| compound | symmetry | case | method | remark | result |
|---|---|---|---|---|---|
| Ca2LaIr | Pnma | (010) surface plane, t_film = 4.8 Å | GGA-PBEsol | - | density of states within about 0.2 eV of the Fermi energy 0.698 states/eV per atom |
| Ni2AuCu | P4mm | (110) surface, 7.7 Å film | r²SCAN | - | density of states within about 0.2 eV of the Fermi energy 0.758 states/eV per atom; spin polarisation near the Fermi level -59.07 %; maximum site-projected spin moment 0.742 μB |
| PdV2S2Se4 | C2/m | sheet, thickness 1 layer | r2SCAN+SOC | - | density of states within about 0.2 eV of the Fermi energy 0.234 states/eV per atom |
| ZrMoN | P4/nmm | (100) surface, 4.8 Å film | SCAN+rVV10 | - | density of states within about 0.2 eV of the Fermi energy 0.934 states/eV per atom |
| RhIn2 | Fm-3m | (111) surface plane, t_film = 7.2 Å | DFT-LDA | - | density of states within about 0.2 eV of the Fermi energy 0.626 states/eV per atom |
| Ge3Te4 | - | (001) film, about 12 Å thick | r²SCAN | - | density of states within about 0.2 eV of the Fermi energy 0.332 states/eV per atom |
| SrIn8 | I4/mmm | (100) surface plane, t_film = 19.6 Å | BEEF-vdW | doubtful: the cells may differ in a second way, such as a distortion that only some of them made, so their differences needn't come from the stated change | density of states within about 0.2 eV of the Fermi energy 0.517 states/eV per atom |
| HfSeTe | P21/m | - | rev-vdW-DF2 | - | density of states within about 0.2 eV of the Fermi energy 0.149 states/eV per atom |
| Sc4Ru3Co | I4/mmm | (100) surface plane, t_film = 4.4 Å | GGA-PBEsol | - | density of states within about 0.2 eV of the Fermi energy 1.113 states/eV per atom; spin polarisation near the Fermi level -35.66 %; maximum site-projected spin moment 1.214 μB |
| Ti3Sb | Pm-3m | (311) surface, 12.4 Å film | GGA-PBEsol | - | density of states within about 0.2 eV of the Fermi energy 1.289 states/eV per atom |
| Sr6Sb3O2 | - | (101) film, ~15 Å thick, indexed on the ordered crystal's axes | HSE | - | density of states within about 0.2 eV of the Fermi energy 0.498 states/eV per atom |
| DyNi2Si2 | I4/mmm | - | PBEsol+U | - | density of states within about 0.2 eV of the Fermi energy 0.611 states/eV per atom; spin polarisation near the Fermi level -4.55 %; maximum site-projected spin moment 4.986 μB |
| HfPdAgAl | F-43m | (110) surface plane, t_film = 13.6 Å | optB86b-vdW | - | density of states within about 0.2 eV of the Fermi energy 0.587 states/eV per atom |
| Zr2FeIn | P4/mmm | - | HSE | - | density of states within about 0.2 eV of the Fermi energy 0.446 states/eV per atom; spin polarisation near the Fermi level 18.33 %; maximum site-projected spin moment 2.145 μB |
| HfV2P | Cmcm | - | GGA-PBEsol | - | density of states within about 0.2 eV of the Fermi energy 0.496 states/eV per atom |
| RhPt2Ni2Al5 | - | (110) film, slab thickness of about 8 Å, indexed in the ordered cell, Pt atoms nearest the surface replaced with Ir | r²SCAN | - | density of states within about 0.2 eV of the Fermi energy 0.431 states/eV per atom |
| VPd2 | - | (100) film, about 12 Å thick | r²SCAN | - | density of states within about 0.2 eV of the Fermi energy 0.903 states/eV per atom |
| Pd13Ni2 | P-1 | (100) surface plane, t_film = 9.3 Å | HISS | - | density of states within about 0.2 eV of the Fermi energy 0.297 states/eV per atom; spin polarisation near the Fermi level -45.63 %; maximum site-projected spin moment 1.609 μB |
| LuPtSn | P-62m | (10-10) surface plane, t_film = 6.4 Å | r2SCAN+SOC | - | density of states within about 0.2 eV of the Fermi energy 0.575 states/eV per atom |
| Hf3IrAl3Si2 | P-62m | (10-10) surface plane, t_film = 17.0 Å | MGGAC | - | density of states within about 0.2 eV of the Fermi energy 0.476 states/eV per atom |
| Sc4InGeC2 | P-6m2 | - | HSE | - | density of states within about 0.2 eV of the Fermi energy 0.201 states/eV per atom |
| Au3Ag | P-6m2 | (11-20) surface plane, t_film = 8.6 Å | MS0 | - | density of states within about 0.2 eV of the Fermi energy 0.329 states/eV per atom |
| V9Mo2 | C2/m | (110) surface plane, t_film = 4.0 Å | GGA-PBEsol | - | density of states within about 0.2 eV of the Fermi energy 1.131 states/eV per atom |
| NbPtS2Se2 | Pm | sheet, 3L | HSEsol | - | density of states within about 0.2 eV of the Fermi energy 0.394 states/eV per atom |
| Fe3Pt2Ni | C2/m | (100) surface, 6.4 Å film | LDA+SOC | - | density of states within about 0.2 eV of the Fermi energy 0.975 states/eV per atom; maximum site-projected spin moment 2.708 μB; highest atom-resolved orbital moment m_L in absolute value 0.079 μB |
| Nb2WS5Se | Cm | sheet, thickness 1 layer | OFR2 | - | density of states within about 0.2 eV of the Fermi energy 0.660 states/eV per atom |
| MnFeAl2 | - | (110) film, ~8 Å thick | HSE | - | density of states within about 0.2 eV of the Fermi energy 0.280 states/eV per atom; spin polarisation near the Fermi level -12.93 %; maximum site-projected spin moment 3.755 μB |
| V5Al3 | I-4m2 | (100) surface plane, t_film = 7.4 Å | GGA-PBEsol | - | density of states within about 0.2 eV of the Fermi energy 1.016 states/eV per atom |
| Hf2Au3 | I4/mmm | (110) surface, 9.8 Å film | GGA-PBEsol | - | density of states within about 0.2 eV of the Fermi energy 0.621 states/eV per atom |
| Ba2MgSn6 | P-3m1 | (11-20) surface plane, t_film = 10.4 Å | HSE | - | density of states within about 0.2 eV of the Fermi energy 0.352 states/eV per atom |
| HfZrVN3 | Imm2 | (010) surface plane, t_film = 6.7 Å | r²SCAN | - | density of states within about 0.2 eV of the Fermi energy 0.283 states/eV per atom; spin polarisation near the Fermi level 15.48 %; maximum site-projected spin moment 1.972 μB |
| CuIn4 | P4/nbm | (001) surface plane, t_film = 5.8 Å | HSE | - | density of states within about 0.2 eV of the Fermi energy 0.374 states/eV per atom |